[r2SCAN meta-GGA] tetragonal K2MgGeS4 (space group I-42m), (100)-oriented surface, 11.4 Å film: E_vac − E_CBM = 2.96 eV